First-principles data

1. amorphous HfO$_2$/monolayer WSe$_2$ stack, W atom (bonded to 5 Se at 2.49 to 2.53 Å and 2 W at 3.09 to 3.11 Å; 2.5 Å from the defect's centre; 3.1 Å into the monolayer WSe2 from the other interface) at a Se vacancy (charge 0; 1.6 Å into the monolayer WSe2 from the interface) in a stack: PBEsol ΔSCF on HSE06+D3(BJ) geometries (remark: atoms' shifts narrowly missed their lab check; one small model of the interface) W 4f binding energy shift with respect to the same atom without the defect -0.01 eV, contribution of initial-state effects to the tungsten 4f XPS shift compared with the same atom without the defect 0.03 eV, W 4f chemical shift due to final-state effects, relative to the same atom in the defect-free system -0.04 eV